Simulation summary

Crystal  Method  Remark  Energy barrier for Nb interstitial or interstitialcy migration along [001] [eV]
grain boundary diffusion of Nb along the Σ5 (310)[001] symmetric tilt grain boundary in fcc Rh  PBEsol  the same calculation in r2SCAN missed its lab check; may depend on the cell's width  0.73